{"formula": "hilgardite-1A (Ca2H2B5O10Cl)", "case": "neutral V_O (site 2 of 10), calculated in a cell of 40 atoms", "xc": "RS-DDH", "theoretical width of the largest electronic gap close to EF [eV]": 6.681, "theoretical E_gap (HOMO-LUMO) [eV]": 6.681}
{"formula": "Si2CN4", "sg": "Aea2", "xc": "PBEsol+U", "theoretical width of the largest electronic gap close to EF [eV]": 4.344, "theoretical E_gap (HOMO-LUMO) [eV]": 4.344}
{"formula": "CsAsH2", "sg": "Cm", "case": "neutral V_Cs, calculated in a cell of 48 atoms", "xc": "HLE17", "theoretical width of the largest electronic gap close to EF [eV]": 2.475, "theoretical E_gap (HOMO-LUMO) [eV]": 0.000}
{"formula": "AlNbO4", "sg": "P2/c", "case": "Mg_Al, substituted fraction x = 1/8", "xc": "hybrid DFT (HSE06)", "remark": "doubtful: the k-mesh, or the interpolation on it, may be too coarse", "theoretical width of the largest electronic gap close to EF [eV]": 4.690, "M_tot per cell [μ_B]": 0.258, "largest local spin magnetic moment μ_spin [μ_B]": 0.031}
{"formula": "Zn6S5Se", "sg": "P31m", "case": "neutral S vacancy (site 1 of 2), 36-atom cell", "xc": "sX-LDA", "theoretical width of the largest electronic gap close to EF [eV]": 2.553, "theoretical E_gap (HOMO-LUMO) [eV]": 2.553}
{"formula": "ordered Sc0.25In0.375Ga0.375N", "sg": "P3m1", "xc": "hybrid DFT (HSE06)", "theoretical width of the largest electronic gap close to EF [eV]": 1.618, "theoretical E_gap (HOMO-LUMO) [eV]": 1.618}
{"formula": "M-GdTaO4", "case": "Bi_Gd, substituted fraction x = 1/4", "xc": "hybrid DFT (HSE06)", "theoretical width of the largest electronic gap close to EF [eV]": 4.897, "theoretical E_gap (HOMO-LUMO) [eV]": 4.897, "M_tot per cell [μ_B]": 21, "largest local spin magnetic moment μ_spin [μ_B]": 6.943}
{"formula": "Cd3PI3", "sg": "Pm", "case": "As_P, substituted fraction x = 1/4", "xc": "DFT (r2SCAN)", "theoretical width of the largest electronic gap close to EF [eV]": 1.712, "theoretical E_gap (HOMO-LUMO) [eV]": 1.712}
{"formula": "Fr5RbH2Cl4", "sg": "P3m1", "case": "far configuration", "xc": "r2SCANh", "theoretical width of the largest electronic gap close to EF [eV]": 3.633, "theoretical E_gap (HOMO-LUMO) [eV]": 3.633}
{"formula": "Cs4NiAs2", "sg": "R-3m", "case": "neutral V_Cs (4-fold site), calculated in a cell of 28 atoms", "xc": "DFT-PBEsol", "theoretical width of the largest electronic gap close to EF [eV]": 0.204, "theoretical E_gap (HOMO-LUMO) [eV]": 0.000}
{"formula": "wolframite-type NiWO4", "case": "Cu_Ni, substituted fraction x = 1/4", "xc": "PBE0-1/3", "remark": "doubtful", "theoretical width of the largest electronic gap close to EF [eV]": 4.435, "theoretical E_gap (HOMO-LUMO) [eV]": 4.435, "M_tot per cell [μ_B]": 5, "largest local spin magnetic moment μ_spin [μ_B]": 1.747, "measured": "undoped NiWO4 (wolframite, P2/c): band gap 2.97 eV"}
{"formula": "zinc-blende BeSe", "sg": "F-43m", "case": "I substituting for Se, 3.7% I", "xc": "DFT (r2SCAN)", "theoretical width of the largest electronic gap close to EF [eV]": 3.114, "theoretical E_gap (HOMO-LUMO) [eV]": 0.000, "measured": "undoped BeSe (F-43m): band gap 4.2 eV"}
{"formula": "Ba2Ca2As2O", "sg": "I4/mmm", "case": "neutral Ca_Ba, calculated in a cell of 35 atoms", "xc": "DSH", "theoretical width of the largest electronic gap close to EF [eV]": 1.498, "theoretical E_gap (HOMO-LUMO) [eV]": 1.498}
{"formula": "CdGeP2 chalcopyrite", "case": "Sn_P, substituted fraction x = 1/16", "xc": "DD-r2SCANH", "remark": "doubtful: the moment doesn't fit the electron count, so bands are partly filled on this k-mesh", "theoretical width of the largest electronic gap close to EF [eV]": 0.473, "theoretical E_gap (HOMO-LUMO) [eV]": 0.000, "M_tot per cell [μ_B]": 0.500, "largest local spin magnetic moment μ_spin [μ_B]": 0.144, "measured": "undoped CdGeP2 (chalcopyrite, I-42d): band gap 1.72 eV (298 K, direct)"}
{"formula": "InGaWO6", "sg": "P-421m", "xc": "hybrid DFT (HSE06)", "theoretical width of the largest electronic gap close to EF [eV]": 3.030, "theoretical E_gap (HOMO-LUMO) [eV]": 3.030}
{"formula": "BeZnSe2", "sg": "Pna21", "case": "Bi_Se (site 1 of 2), substituted fraction x = 1/16", "xc": "TPSSh", "theoretical width of the largest electronic gap close to EF [eV]": 1.745, "theoretical E_gap (HOMO-LUMO) [eV]": 0.593, "M_tot per cell [μ_B]": 1, "largest local spin magnetic moment μ_spin [μ_B]": 0.309}